Within DFT-r2SCAN, Ag2Mg2TeO6 (#12) is found to have an electron density of states mass of 0.54 m_e, an effective density of conduction states at 300 K of 9.9e+18 per cm³, a distance to the next conduction band of 2.99 eV, a hole mass of 1.9 m_e, a hole density of states mass of 2.5 m_e and an effective density of valence states at 300 K of 1e+20 per cm³. C4H10N2O (#14) was studied in r²SCAN+rVV10, where its electrons per atom (filled shells, C 2p) equals 2.8, its band centre from the valence band top (filled shells, C 2p) equals -4.51 eV, its electrons per atom (filled shells, H 1s) equals 0.7, its band centre from the valence band top (filled shells, H 1s) equals -5.37 eV, its electrons per atom (filled shells, O 2p) equals 4.8 and its band centre from the valence band top (filled shells, O 2p) equals -2.55 eV.